DFT results

At the SG4 level, Ta₃Ru₄Cu (space group Pmmm, orthorhombic) shows a theoretical band gap of 0.00 eV.